DFT results

According to r2SCAN meta-GGA, tetragonal IrMg2BaGe (P4/mmm, no. 123) has a closest Ir–Ge contact distance of 2.38 angstrom, a closest Mg–Ir contact distance of 2.54 angstrom and a closest Ba–Mg contact distance of 3.49 angstrom.